DFT results

We ran RPBE//rev-vdW-DF2 on the reaction Mo(NH)(OH)* → Mo(H2O)N* on Mo/N-terminated β-Mo2N(001) and found that its Ea from the adsorbed reactant is 2.03 eV.

We ran r2SCAN on r2SCAN+rVV10 geometries on a Sn atom (bonded to 3 Ru of the surface) of reacted SnCl4 (split into Sn (on Ru) and 4 × Cl (on Ru)) on bare (0001)-oriented ruthenium surface (adsorbed at an areal density of 0.99/nm²) (remark: other products may be lower) and found that its Bader atomic charge q(Sn) in the electronic ground state is 0.45 e, its final-state partial charge on Sn from Bader analysis, including the charge of the core hole is 0.26 e and its core-hole-induced increase in the adsorbate's Bader electron count (overestimates CT) is 1.17.